DFT results

HSE gives K2NaInSb2 (space group Cmce) a computed largest energy gap near the Fermi level of 1.222 eV and a computed electronic gap between occupied and empty levels of 1.222 eV.